[HSE] Zr2Ti3NbN6 (Pm), neutral Zr-on-Ti antisite (site 1 of 3), relative to the pure elements, supercell of 24 atoms (remark: doubtful: it includes the strain energy of another functional's geometry): formation energy = -0.09 eV
[SevenNet-l3i5 (machine-learned potential)] Sr2NH (R-3m), neutral Cu interstitial, 28-atom cell, from the pure elements: formation energy = 1.80 eV
[HSE] Sc2IrO6 (P42/mnm), neutral F at an interstitial site, relative to the pure elements, supercell of 36 atoms (remark: doubtful: it includes the strain energy of another functional's geometry): formation energy = -0.04 eV
[SCAN+rVV10] InAl4P2As3 (I-4m2), neutral Al-on-As antisite (next to 4 Al), relative to the pure elements, supercell of 30 atoms (remark: doubtful: it includes the strain energy of another functional's geometry): formation energy = 4.12 eV
[r2SCAN+D3(BJ)-ATM] Zr2Ti3C5 (R-3m), neutral Ti-on-Zr antisite, relative to the pure elements, supercell of 40 atoms: formation energy = 0.08 eV
[GGA-PBEsol] Ca2Au4InAl3 (P-4m2), neutral interstitial Ca, relative to the pure elements, supercell of 30 atoms (remark: doubtful): formation energy = 1.80 eV
[PET-OMAD-S (machine-learned potential)] WAl5 (P-1), neutral W vacancy defect, supercell size: 36 atoms, chemical potential limit: W-rich: formation energy = 2.45 eV
[r²SCAN] Ga4NP2As (P3m1), neutral Ga-on-As antisite, relative to the pure elements, supercell of 32 atoms: formation energy = 1.54 eV
[GGA-PBEsol] iron diindium tetrasulfide (I-42m), neutral Fe vacancy defect, relative to the pure elements, supercell of 35 atoms: formation energy = 1.20 eV
[r2SCAN+SOC] Au3Ag2 (I4/mmm), neutral Ag-on-Au antisite (next to 8 Ag and 4 Au), 25-atom cell, Ag-rich (remark: doubtful: it includes the strain energy of another functional's geometry): formation energy = -0.03 eV
[r²SCAN] Ti3Sn (Pm-3n), neutral Ti vacancy, 32-atom cell, Sn-rich: formation energy = 1.22 eV
[r²SCAN] copper germanium telluride (Cc), neutral H at an interstitial site, relative to the pure elements, supercell of 36 atoms: formation energy = 1.19 eV